Within DFT (PBE), orthorhombic GaInSc4Y2N8 in Fmm2 (remark: doubtful: it includes the strain energy of another functional's geometry) is found to have a mixing enthalpy with respect to Pmm2 YSc2InN4 and Pmm2 YSc2GaN4 of -3.099 meV atom⁻¹.